MgNiPt2 (I4/mmm) by r2SCAN meta-GGA → magnitude of the Ni spin magnetic moment with spin-orbit coupling 1.05 μ_B, magnitude of the Pt spin magnetic moment with spin-orbit coupling 0.19 μ_B, net spin magnetic moment including spin–orbit interaction 1.35 μB per formula unit